- Li2LaZn2Si2 (R-3m): r2SCAN ρ 4.48 g/cm3, energy above the convex hull of competing phases -29 meV per atom, cohesive energy 3.29 eV/atom, density of states at the Fermi energy 0.20 per eV per atom